formula & symmetry & method & ΔE_f [eV per atom] \\
\hline
Cs₂Hg₆S₇ & #102 & r2SCAN-L & -0.49 \\